Within r2SCAN+rVV10, an In atom (bonded to 3 I) of gaseous indium triiodide (InI3) (isolated-molecule calculation) is found to have an In-I bond distance of 2.64 Å.